Calculated properties

[r²SCAN+rVV10] α-AlF3(01-12) at its sixfold site, top Al atom (originally bonded to 6 F) carrying 1 NMe2 (the surface has 1 F fewer), 1.92 nm² cell: Bader atomic charge of Al = 2.63 e, total Bader charge of the ligands = -0.76 e, distance the Al atom is displaced outwards = -0.02 Å, shortest bond length between the Al atom and the surface = 1.85 Å, residual coordination number of the Al atom to the surface = 5